Compound & Space group & System & measured & Method & Remark & Result \\
\hline
Sr2TmSbO6 & P21/c & (001) surface, ending in O over 2 Sr, from the bulk band edges & - & r²SCAN & 4f levels left out & E$_{vac}$ − E$_{CBM}$ -0.08 eV \\
Sr$_{6}$Y$_{2}$Al$_{4}$O$_{15}$ & C2, no. 5 & nitrogen-for-oxygen substitution, 2a site (0, 0.5, 0), most favorable growth conditions for the defect & - & r²SCAN with HSE06 band edges & - & formation energy with the Fermi level at midgap 1.67 eV \\
SrMgNiF$_{6}$ & P$\bar{3}$1c, no. 163 & neutral strontium monovacancy, Sr-rich conditions & - & r²SCAN+U & - & ΔE$_{f}$ 13.45 eV \\
PaPt$_{5}$ & F$\bar{4}$3m, no. 216 & (110) face, top layer half a layer of Pt, then PaPt$_{3}$ & - & r²SCAN & - & displacement of surface platinum atoms away from the middle of the slab -0.35 Å \\
beta-AgGaO$_{2}$ & - & (110) face, top layer Ag, then Ag and O, from the bulk band edges & - & r²SCAN & - & E$_{vac}$ − E$_{CBM}$ 4.92 eV \\
MgWRu2 & Fm-3m & (110) surface, ending in MgWRu2 over MgWRu2 & - & r²SCAN & - & direction-averaged surface stress (tensile positive) 3.1 N/m \\
monoclinic ZrO$_{2}$ & P2$_{1}$/c, no. 14 & niobium-for-zirconium substitution & - & r²SCAN with HSE06 band edges & - & ZPL position for hole capture by a center of charge 0 3.78 eV; d$_{FC}$ (hole capture, initial charge state 0) 0.81 eV; average phonon energy ⟨ħω⟩ for hole trapping at a defect of charge 0 79 meV; lower bound on the Huang–Rhys factor S for hole capture in charge state 0 10.2; classical barrier for nonradiative hole capture in charge state 0 2.74 eV; vertical emission energy for radiative hole capture by the 0 state 2.97 eV \\
AgBSe$_{2}$ & I$\bar{4}$2d, no. 122 & beryllium-for-boron substitution & - & r²SCAN with HSE06 band edges & - & E(0/1-) - E$_{VBM}$ 0.06 eV; E$_{CBM}$ - E(0/1-) 2.56 eV \\
BaReH9 & P63/mmc & (10-10) surface, ending in H over 4 H, Re and 2 H, from the bulk band edges & - & r²SCAN & - & E$_{vac}$ − E$_{CBM}$ 3.42 eV \\
MgSc$_{2}$Se$_{4}$ spinel & - & zinc-for-scandium substitution & - & r²SCAN with HSE06 band edges & further charges may be stable & E(0/1-) - E$_{VBM}$ 0.39 eV; E$_{CBM}$ - E(0/1-) 1.64 eV \\
anorpiment (As$_{2}$S$_{3}$) & - & (011) face, top layer S, then S, As, As and S & - & r²SCAN+rVV10 & - & direction-averaged surface stress (tensile positive) -0.4 N/m \\
V & Pmma & (210) surface, ending in V over V & V (bcc, Im-3m): mean surface energy 2.5 J/m² & r²SCAN & - & specific surface energy 2.57 J/m2 \\